DFT results

A surface Ti atom (bonded to 7 Si, and to N of the adsorbate; level with the adsorbate-free surface's top heavy atom) beside intact adsorbed aniline on clean (001)-oriented C54 TiSi₂ surface (adsorption density 0.64 nm⁻²) was studied in PBEsol ΔSCF on r2SCAN+rVV10 geometries (remark: its lab check passed, but had no case like this; the thin slab distorts; the surface is metastable, as it has a lower form; a bond of the surface opens), where its XPS chemical shift of Ti 2p3/2 from the substrate component equals 0.52 eV.

A surface Ti atom (bonded to 5 N, and to O of the adsorbate; 0.1 Å below the adsorbate-free surface's top heavy atom; one of 4 alike) beside intact adsorbed W(CO)6 on clean TiN(100) (adsorption density 0.86 nm⁻²) was studied in r2SCAN ΔSCF on r2SCAN+rVV10 geometries (remark: its lab check passed, but had no case like this), where its XPS chemical shift of Ti 2p3/2 from the substrate component equals 0.22 eV, its Ti 2p3/2 CLS in the initial-state approximation, relative to the substrate peak equals 0.31 eV and its Ti 2p3/2 XPS shift due to final-state effects, measured from the substrate's own peak equals -0.09 eV.

Within r2SCAN ΔSCF on r2SCAN+rVV10 geometries, a Ti atom (in C9H21O3Ti; bonded to 3 O, and to 2 O of the surface) of the adsorbed product of the step O-H* + Ti(OiPr)4 → O-Ti(OiPr)3* + iPrOH on hydroxylated anatase TiO2(001), with 4.7 terminal OH per nm² (coverage 0.78 per nm²) (remark: its lab check passed, but had no case like this; the real surface's full reconstruction is left out; the product may have lower forms; less sure for a transition metal in a compound) is found to have a XPS chemical shift of Ti 2p3/2 from the substrate component of -0.98 eV, a Ti 2p3/2 CLS in the initial-state approximation, relative to the substrate peak of -1.46 eV and a Ti 2p3/2 XPS shift due to final-state effects, measured from the substrate's own peak of 0.48 eV.

Within PBEsol ΔSCF on r2SCAN+rVV10 geometries, a Ti atom (bonded to 4 N, and to Al of the surface) of intact adsorbed Ti(NMe2)4 on clean RuAl(110) (adsorption density 1.00 nm⁻²) (remark: not checked against measurements; less sure for a transition metal in a compound) is found to have a core-level Ti 2p3/2 binding-energy shift (relative to Ti bonded to 4 N in gaseous Ti(NMe2)4, after adding the adsorbate-free surface's work function) of -0.52 eV.